r2SCAN+rVV10 on rev-vdW-DF2 geometries run on bare Cu(100) surface, ordered monolayer of the phosphonic acid C12H27O3P (R-PO(OH)2 → RPO3* + H2, R = dodecyl), packing density 3.94 molecules/nm², 1 per supercell (remark: this kind of calculation missed its lab check; such changes were mostly too negative) finished: change in work function on coating = -0.01 eV
r2SCAN+rVV10 on rev-vdW-DF2 geometries run on bare W(110) surface, ordered monolayer of the phosphonic acid C12H27O3P (R-PO(OH)2 → RPO3* + H2, R = dodecyl), packing density 3.54 molecules/nm², 1 per supercell (remark: this kind of calculation missed its lab check; such changes were mostly too negative) finished: change in work function on coating = -1.70 eV
BEEF-vdW on rev-vdW-DF2 geometries run on unmodified HfO₂(001) in the monoclinic phase, ordered monolayer of the thiol C6H6S (R-SH → RS* + H*, R = phenyl, H* on a surface anion), packing density 2.53 molecules/nm², 2 per supercell (remark: this kind of calculation missed its lab check; such changes were mostly too negative; includes a rearrangement of the surface) finished: change in work function on coating (the step in the vacuum level, with no band bending) = -0.62 eV
rev-vdW-DF2 run on pristine (0001) face of the α polymorph of Al₂O₃, ordered monolayer of the amine C8H19N (R-NH2 → RNH2*, R = octyl), packing density 3.41 molecules/nm², 2 per supercell (remark: this kind of calculation missed its lab check; such changes were mostly too negative) finished: change in work function on coating (the step in the vacuum level, with no band bending) = -2.41 eV
optB88-vdW on rev-vdW-DF2 geometries run on bare Mo(110) surface, ordered monolayer of the sulfonic acid C8H18O3S (R-SO3H → RSO3* + ½ H2, R = octyl), packing density 3.58 molecules/nm², 1 per supercell (remark: this kind of calculation missed its lab check; such changes were mostly too negative; noisy by about 0.05 eV) finished: change in work function on coating = -2.71 eV
rev-vdW-DF2 run on α-quartz SiO2(0001) with 9.7 geminal silanols per nm², ordered monolayer of the silanetriol C12H12O3Si (O-H* + R-Si(OH)3 → O-Si(OH)2R* + H2O, R = biphenyl-4-yl), 3.25 molecules per nm², 2 per cell (remark: this kind of calculation missed its lab check; such changes were mostly too negative; the silanes aren't cross-linked) finished: change in work function on coating (the step in the vacuum level, with no band bending) = -1.04 eV
rev-vdW-DF2 run on unfunctionalized Cu₂O(111), ordered monolayer of the thiol C12H10S (R-SH → RS* + H*, R = biphenyl-4-yl, H* on a surface anion), packing density 3.23 molecules/nm², 1 per supercell (remark: this kind of calculation missed its lab check; such changes were mostly too negative; a non-stoichiometric surface may be more stable; includes a rearrangement of the surface) finished: change in work function on coating (the step in the vacuum level, with no band bending) = -1.23 eV
rev-vdW-DF2 run on unfunctionalized TiN(100), ordered monolayer of the phosphonic acid C4H11O3P (R-PO(OH)2 → RPO3* + H2, R = butyl), packing density 3.74 molecules/nm², 1 per supercell (remark: this kind of calculation missed its lab check; such changes were mostly too negative) finished: change in work function on coating = 0.61 eV